Calculated properties

Si2H6 coadsorbed with acac on Mo(321) (acac preadsorbed at 1.8 nm⁻²), 1.67 nm² cell, acac: acetylacetonate
functional: optB88-vdW//rev-vdW-DF2
remark: the same calculation in rev-vdW-DF2 missed its lab check on clean surfaces; an adsorbed state may be short-lived; only a state on top of the layer, and a chemisorbed one may have been missed; it may split as it lands; the layer has a lower arrangement that the search missed
adsorption energy E_ads (negative = bound): -0.53 eV

(2×1)-reconstructed Ge(100) surface with each dimer atom capped by a single F, etch step (*Ge)GeF3 + HCl(g) → *GeH + GeClF3(g) (HCl breaking the last Ge-Ge back bond; once the site has reacted with 2 F2), supercell cross-section 1.28 nm²
functional: RPBE//r²SCAN+rVV10
remark: r2SCAN+rVV10 missed its lab check on barriers; a better way to the gas may need less; other bonds change too
overall energy barrier (largest increase from any state to a subsequent one, including desorption): 1.76 eV

4H-SiC(0001) slab whose top Si atoms each carry one OH, ordered monolayer of the silanetriol C11H26O4Si (O-H* + R-Si(OH)3 → O-Si(OH)2R* + H2O, R = 11-hydroxyundecyl)
functional: r²SCAN+rVV10 on rev-vdW-DF2 geometries
remark: not checked against measurements; on the hexagonally stacked one of this polytype's two terraces; the silanes aren't cross-linked; a small difference, which magnifies errors
reaction energy per additional molecule as coverage goes from 3.49 to 4.07 nm⁻² (negative if favourable): -1.8 eV
reaction energy per additional molecule as coverage goes from 4.07 to 4.88 nm⁻² (negative if favourable): 2.5 eV

ferroelectric orthorhombic hafnium(IV) oxide, C substitutional on O (C(O)), at the O site with 4 Hf neighbors (average distance 2.18 Å), spin moment 0 μB in the +6 charge state and 1 μB in the +5 charge state, with the +6 charge state in a metastable structure
functional: HISS
remark: it has rearranged away from the named sites; one charge is never the lowest (negative U); an unsure charge correction; other motions may carry the capture; a lower structure may be missing; such barriers missed their lab check, and real ones can be far lower
activation barrier for capture of an electron at charge +6, Marcus model: 0.55 eV

ZrSi2 (zirconium disilicide) in Cmcm, V_Si–O complex, energetically most favorable Si site, O adjacent to 1 Si and 2 Zr, including the cost of creating the vacancy, relative to gas-phase O2 and elemental Si
functional: r²SCAN+rVV10 on rescaled r²SCAN geometries
remark: not checked against measurements
solution energy E_sol excluding zero-point energy: -1.72 eV
energy of solution corrected for zero-point vibrations using r2SCAN frequencies: -1.69 eV

reaction Rh(acac)(cod)* → Rh(cod)* + acac* on Rh(211) precovered with 11.2 H per nm², 1.78 nm² cell, acac: acetylacetonate, cod: 1,5-cyclooctadiene
functional: optB88-vdW//rev-vdW-DF2
remark: the same calculation in rev-vdW-DF2 missed its lab check on clean surfaces' barriers; the clean surface was searched harder than the layer; only an estimate, as no saddle converged
transition-state energy relative to that on the clean surface, both referenced to the gas phase: 1.24 eV

hydroxylated rutile SnO2(110) bearing 4.7 terminal and 4.7 bridging OH nm⁻², in which Br has replaced 7.0 OH nm⁻², 1.29 nm^2 surface supercell
functional: r²SCAN+rVV10
remark: sensitive to the slab's thickness
change in vacuum level on surface modification, aligned to the potential in the slab interior: 0.74 eV

corundum (aluminum(III) oxide), Ge substitutional on Al complexed with a C substitutional on Al (Ge(Al)–C(Al)), defect charge +1, electron spin 1/2, point symmetry ~C3
functional: DD-PBE0 on HSE06 geometries
N↑ − N↓ summed over all Al atoms: 0.05 electrons
N↑ − N↓ summed over all C atoms: 0.69 electrons
N↑ − N↓ summed over all Ge atoms: 0.00 electrons
N↑ − N↓ summed over all O atoms: 0.27 electrons

amorphous In-Ga oxide (In:Ga = 3:1), O atom (bonded to 4 In; 3.41 Å from the defect) at interstitial H (charge +1; as a hydroxyl; nearest metals In at 2.6 Å, Ga at 2.6 Å, Ga at 2.7 Å, In at 2.9 Å and In at 2.9 Å)
functional: DFT-r2SCAN
remark: not checked against measurements; a learned potential made the glass; without the cell's charged background, about 0.2 eV higher per unit of positive charge; with the core hole its sign may differ
initial-state contribution to the O 1s binding energy shift from the average over O atoms in the defect-free film: 0.03 eV
ΔE_B(O 1s, initial state) with respect to the same site in the defect-free cell: 0.12 eV

intermediate of the gas-phase protolysis Pt(CH3)3Cp + HI → Pt(CH3)2CpI + CH4, S = 0, reacting bonds present: only the original Pt-C and the newly formed H-C
functional: PBE0-D3(BJ)//ωB97X-D3(BJ)
remark: not checked against measurements
ΔH_298 with respect to the isolated reactants: 80.5 kJ mol⁻¹

monoclinic ZrO2 in P21/c, Cl on O's site next to F on O's site, charge +1, spin 1/2, on the O site with 3 Zr at a mean 2.09 Å and the O site with 3 Zr at a mean 2.09 Å, about C1 symmetry, nucleus: O with 4 Zr at 2.11 to 2.29 Å, 2.11 Å from the atom with the most spin
functional: r²SCAN on HSE06 geometries
remark: in a test radical the isotropic part was over 25% off the all-electron value
isotropic part of the ¹⁷O hyperfine tensor: -3.28 MHz
¹⁷O dipolar hyperfine coupling T (A∥ = a_iso + 2T): -7.29 MHz

thermal ALD of CuAl on Al/Cu-terminated η2-CuAl(001) (axes b < c < a) from Cu(P(CH3)3)Cp, then Al(N(CH3)2)3, then H2, doses: 10 Pa for 2 s then 100 Pa for 10 s then 100 Pa for 10 s, with 5 s purges
functional: a mean-field microkinetic model on optB88-vdW//rev-vdW-DF2 (worse than guessing on published processes)
remark: this model missed its lab check; the precursor already loosens a ligand as it lands; the model has no sink for the precursor's carbon, so any that stays limits growth; self-limited growth, off the film's composition, with solid AlN favoured
net growth per cycle of aluminum at a deposition temperature of 100 °C: 0.27 atoms/nm²
net growth per cycle of copper at a deposition temperature of 100 °C: 5.8 atoms/nm²

HfZrO4 in Pc, W on Hf's site next to a vacancy of O, polar orthorhombic phase, Hf and Zr in alternate (001) planes, charge -2, on the O site with 2 Zr at 2.04 to 2.16 Å and 1 Hf at 2.13 Å, atom: O with 1 W at 2.04 Å, 1 Zr at 2.10 Å and 1 Hf at 2.13 Å, 2.0 Å from the defect
functional: r²SCAN ΔSCF
remark: such values missed their lab check
O 1s XPS chemical shift vs. the equivalent site in the defect-free crystal: -0.41 eV
O 1s binding energy minus its site-averaged value in the defect-free lattice: -0.63 eV
initial-state term of ΔE_B(O 1s) (defective minus perfect crystal, same site): -0.18 eV
core-hole screening component of the oxygen 1s XPS chemical shift vs. the same crystallographic site in the defect-free crystal: -0.23 eV

zinc-blende InP in F-43m, Cd on In's site next to P on In's site, in its lowest form at each charge
functional: DFT-HSE06
relaxation volume ΔV_rel of the +1 charge state, Fermi energy at the valence band edge: -15.6 Å³
defect relaxation volume in charge state +1 at E_F = E_CBM: -1.4 Å³
minimum dE_f/dε over defect orientations for biaxial tensile strain in the (001) plane, q = +1, E_F at the VBM: 53 meV/%
maximum dE_f/dε over defect orientations for biaxial tensile strain in the (001) plane, q = +1, E_F at the VBM: 68 meV/%
strain sensitivity of the defect formation energy under [110] uniaxial tensile stress, signed minimum over orientations (q = +1, Fermi level at VBM): 23 meV/%
upper limit over orientations of the formation energy vs. tensile strain slope, uniaxial stress along [110], charge +1, Fermi energy at the valence band edge: 34 meV/%

amorphous oxide of In and Zn in the atomic ratio 2:1, Zn atom (bonded to 4 O; 3.51 Å from the defect) at an O vacancy holding one H (charge -1; as H on metal; the missing O was bonded to 2 In and 2 Zn; nearest metals Zn at 1.8 Å, In at 1.8 Å, Zn at 2.3 Å, In at 2.3 Å and Zn at 3.3 Å)
functional: DFT-r2SCAN
remark: such values missed their lab check; a learned potential made the glass; the structure isn't a minimum in HSE06; it may ionize in a larger cell; metals trap two of the electrons, and in HSE06 such forms are almost never as stable as charge +1
electric quadrupole interaction constant C_Q(⁶⁷Zn): 38.4 MHz
quadrupolar asymmetry parameter η_Q: 0.33

Ga on Ta's site in amorphous Ir45Ta55, mean over sites
functional: RPBE on r²SCAN geometries
remark: not checked against measurements; a learned potential made the glass; only 2 sites gave a value; sites were chosen for an easy hop of the host's atom
attractive interaction energy with a neighbouring Ta vacancy (negative if repulsive): -0.21 eV

amorphous Ga-Zn oxide (Ga:Zn = 1:5), Zn atom (bonded to 4 O; 2.28 Å from the defect) at an O vacancy holding one H (charge +1; as H on metal; the missing O was bonded to 5 Zn; nearest metals Zn at 1.9 Å, Zn at 2.3 Å, Zn at 2.3 Å, Zn at 2.4 Å and Zn at 2.7 Å)
functional: DFT-r2SCAN
remark: not checked against measurements; a learned potential made the glass; without the cell's charged background, about 0.2 eV higher per unit of positive charge; with the core hole its sign may differ
initial-state contribution to the Zn 1s binding energy shift from the average over Zn atoms in the defect-free film: 0.37 eV
ΔE_B(Zn 1s, initial state) with respect to the same site in the defect-free cell: -0.03 eV

fluorinated wurtzite ZnO(10-10), with 11.9 F per nm², ligand transfer F* + Zn(acac)2 → acac* + ZnF(acac), which hands acac to a top Zn atom (originally bonded to 4 F and 1 O), 1.34 nm² cell
functional: r²SCAN+rVV10
remark: the surface is metastable, as it has a lower form
d(O–Zn) of the new bond in the product: 2.04 angstrom

calcium and tin co-doped zinc blende GaN, 8.33 at.% Ca and 8.33 at.% Sn on the cation sublattice, σ = 0, single SQS configuration, Ga40Ca4Sn4N48
functional: HSE06 on r²SCAN+rVV10 geometries
remark: not checked against measurements
valence band top measured from that of the wurtzite phase, using anion alignment: 0.15 eV
lowest unoccupied level relative to that of the wurtzite phase, aligned at the anions: -0.10 eV

near-interfacial oxygen vacancy in the Al2O3/Ge(001) system, 6.0 Å into the amorphous Al2O3 from interface 2, the lower (001) face of Ge against Al2O3, at a site bonded to 3 Al, Fermi level at the VBM of Ge, against O2 molecules
functional: DFT-HSE06
remark: one site in one model; not checked against measurements
ΔE_f, charge state 0: 6.55 eV

CH4/IrO2(110), clean surface, molecularly adsorbed at 0.83 per nm²
functional: rev-vdW-DF2
remark: the thin slab distorts
shortest interfacial H-Ir bond, adsorbate H to substrate Ir: 1.88 angstrom

ordered In0.25Al0.75As in P-43m, vanadium substitutional on Al, chemically ordered alloy
functional: DFT-r2SCAN
number of unpaired electrons per defect of charge +1: 1
number of unpaired electrons per defect of charge 0: 2
number of unpaired electrons per defect of charge -1: 3
local magnetic moment on the V atom in charge state +1, within its PAW sphere: 1.35 μB
local magnetic moment on the V atom in charge state 0, within its PAW sphere: 1.97 μB
local magnetic moment on the V atom in charge state -1, within its PAW sphere: 2.45 μB

β-gallium sesquioxide in C2/m, K substitutional on Ga (K(Ga)), Ga site, CN = 6 (O), d_avg = 2.00 Å, M = 1 μB (q = -1), 0 μB (q = -2)
functional: r²SCAN + one-dimensional multiphonon theory with HSE06 coupling
remark: one charge is never the lowest (negative U); the host also self-traps holes; from an extrapolated curve; near or past the s-wave limit, so it only shows fast capture; such values missed their lab check badly, and real capture can be far faster
hole capture cross section by direct multiphonon emission at 300 K for the defect in charge state -2: 8.4e-14 cm²

SiO2(101) (α-cristobalite, 4.9 single silanols/nm²), reaction O-AlMe2* + H2O2 → O-AlMe(OOH)* + CH4 (co-reactant's ligand exchange; following O-H* + AlMe3 → O-AlMe2* + CH4; the grafted Al is bonded to one O and one OH of the surface), slab area 1.63 nm² per cell
functional: transition-state theory on HSE06-D3(BJ)//r²SCAN+rVV10 with a CCSD(T) cluster correction
remark: r2SCAN+rVV10 missed its lab check on barriers
base-10 log of the elementary-step rate constant, in s⁻¹, from the adsorbed initial state at 300 °C: 4.4
base-10 log of the elementary-step rate constant, in s⁻¹, from the adsorbed initial state at 400 °C: 5.6

trigonal yttrium oxide fluoride, Be substitutional on Y (Be(Y))
functional: DFT-HSE06
remark: not checked against measurements
lowest thermodynamically stable charge state: -1 e

SiH4* + F* → SiH3* + HF* on Si-terminated TaSi2(10-12) with a F precoverage of 15.7 per nm², cell cross-section 1.53 nm^2
functional: harmonic transition-state theory on rev-vdW-DF2
remark: this method missed its lab check on clean surfaces' barriers; the surface itself rearranges; the layer rearranges into a lower form than its reference; an adsorbed state may be short-lived; it may split as it lands; the layer rearranges into a higher form than its reference, and a lower one may exist; the layer has a lower arrangement that the search missed; the search may have missed a lower arrangement of the layer; may include a further rebuilding of the surface; a lower path, on which other bonds change too, may exist
log10 of the forward reaction rate per site in s⁻¹ at unit coverages and 200 °C: -20.3
log10 of the forward reaction rate per site in s⁻¹ at unit coverages and 300 °C: -14.8
log10 of the forward reaction rate per site in s⁻¹ at unit coverages and 400 °C: -10.9

Si diffusion along the (10-13)[1-210] symmetric tilt grain boundary in hcp Ru
functional: DFT-PBEsol
remark: the same calculation in r2SCAN missed its lab check
excess energy of Si on a substitutional site over the most favorable Si configuration there: 0.00 eV
relative energy of the substitutional Si–vacancy pair on Ru sites, referenced to the most stable Si state there: 1.98 eV
ΔE of the Si interstitial or interstitialcy vs. the most stable Si configuration there: 1.62 eV

ZrB2 (zirconium boride) in P6/mmm, interstitial F atom (F(i)), p(F2) = 1 bar, compound formation neglected
functional: DFT-r2SCAN
remark: not checked against measurements
log₁₀ solubility of F (F/host atomic ratio) at 100 °C: -41.2
log₁₀ solubility of F (F/host atomic ratio) at 400 °C: -25.0
log₁₀ solubility of F (F/host atomic ratio) at 800 °C: -17.5

wet-etch step in which F⁻(aq) cleaves the B-O bond of B(OH)2-OSi(OH)3 (model cluster for borosilicate glass), with 1 more explicit water and 1 M etchant, adduct-forming associative path
functional: B3LYP-D4/C-PCM
remark: this method missed its lab check; with so few waters the barrier may be far off
free energy difference at 25 °C between the two points that fix the ωB97M-V barrier (upper minus lower): 76.2 kJ mol⁻¹

a Ga vacancy near the interface of HfO2 on GaN(0001), 6.1 Å into the GaN from interface 1, the Ga face, (0001), of GaN against HfO2, at a site bonded to 4 N
functional: DFT-HSE06
remark: one site in one model; the defect moves or rebonds away from this site; this method missed its lab check
+3/0 trap level above the valence band edge of amorphous HfO2: 2.15 eV
depth of the (+3/0) defect level below the conduction band edge of amorphous HfO2: 3.41 eV

gaseous GeMe3(NCO), name: (isocyanato)trimethylgermane
functional: G0W0@ωB97X-D3(BJ)//ωB97X-D3(BJ)
remark: not checked against measurements
BE of occupied level 10 (levels counted from the highest, degeneracies grouped): 22.5 eV
BE of occupied level 11 (levels counted from the highest, degeneracies grouped): 23.5 eV
BE of occupied level 12 (levels counted from the highest, degeneracies grouped): 28.3 eV
BE of occupied level 13 (levels counted from the highest, degeneracies grouped): 33.1 eV

amorphous oxide of Ga and Zn in the atomic ratio 2:1, H atom (neighbours Ga at 1.59 Å (which has 4 O); nearest O at 2.40 and 2.53 Å) at interstitial H (charge -1; as H on metal; nearest metals Ga at 1.6 Å, Ga at 2.5 Å, Zn at 2.6 Å, Ga at 2.9 Å and Ga at 3.1 Å)
functional: HSE06 on r²SCAN geometries
remark: such values missed their lab check, which had only other elements; a learned potential made the glass; usually not the lowest form at this charge
²H quadrupole coupling constant C_Q: 0.065 MHz
quadrupolar asymmetry parameter η_Q: 0.08